Cd1 Mg1 Se3 Zn1 (P3m1); DFT-PBEsol; Debye temperature from elastic constants 220.4 K
Br1 Hg1 P1 Sr1 (Pmm2), uniaxial [010] strain of +1%; PBE+D3(BJ); longest Br bond length in the first coordination shell 3.177 Å; mean lateral strain ε_lat 0.011 %
Cd1 Ce1 Cu1 O4 (I4mm); SevenNet-0 (machine-learned potential); E_form -1.82 eV/atom
Cr4 Ga1 S8 (F-43m); DFT-PBE; V/N 18.7 Å³ per atom
Pd2Se3S (Pc), at 1 GPa; DFT-PBE; calculated E_gap 0.00 eV
Al1 Hf1 N3 Ti3 (P-6m2); rVV10; E_form -1.48 eV/atom
B2NAs (P-4m2), +1% biaxial strain in the (110) plane, other dimensions held; DFT-HSE06; calculated direct band gap 0.923 eV
corundum-type Ti2O3 (R-3c), +0.5% uniaxial strain along [0001]; MACE-MPA-0 (machine-learned potential); total energy per atom referenced to zero strain 0.114 meV atom⁻¹; uniaxial stress (tension positive) 0.680 GPa
Mo1 Nb1 Se8 W2 (P-6m2), in the unit cell of NbW2MoS8; r2SCAN+rVV10; average distance from each atom to its closest neighbor 2.510 Å; mean distance between the selenium site and the 3 closest atoms 2.510 Å
Ge2 Mo3 Si1 Ti3 (P-62m); DFT-PBEsol; D(E_F) 0.836 states/eV per atom
Hf1 Se1 Te1, 2D form; HSE03; ionization energy 4.71 eV
ordered Sc0.5In0.25Al0.25N (C2/m), uniaxial [100] strain of +1.6%; DFT-PBEsol; lowest ω_opt(Γ) (< 0 if imaginary) 144.6 cm^-1